| crystal | space group | theory | result |
|---|---|---|---|
| Ca3BiP | P2_1/m | r²SCAN+rVV10 | hole effective mass along b 0.15 m_e; hole mass 7° off the a-axis 6.0 m_e; hole mass 7° off the ab-plane normal 28 m_e |
| K2TiSi6O15 | P2_1 | r2SCAN meta-GGA | hole effective mass along b 5.1 m_e; hole eff. mass (c direction) 9.2 m_e |
| CsRbRhF6 | P3m1 | r2SCAN meta-GGA | in-plane (ab) hole effective mass 21 m_e |
| K2LiSbO4 | I-4 | r2SCAN meta-GGA | in-plane (ab) hole effective mass 9.2 m_e; hole eff. mass (c direction) 19 m_e |